DFT results

DD-PBE0 on HSE06 geometries run on elemental silicon-I, In_Si–Fe_i pair, charge 0, spin 3/2, about C2v symmetry, nucleus: Si with 3 Si at 2.33 to 2.34 Å, 1 Fe at 2.45 Å and 1 In at 2.62 Å, 2.45 Å from the atom with the most spin, mean of 2 alike finished: local spin population from Voronoi analysis = 0.090 electrons
r2SCAN on HSE06 geometries run on o-hafnium(IV) oxide (space group Pca21), F_O, charge 0, spin 1/2, on the O site with 3 Hf at a mean 2.10 Å, about C1 symmetry, nucleus: Hf with 7 O at 2.07 to 2.19 Å, 3.3 Å from the atom with the most spin (remark: this charge is never the stable one; the electron may be partly the host's own) finished: local spin population from Voronoi analysis = 0.070 electrons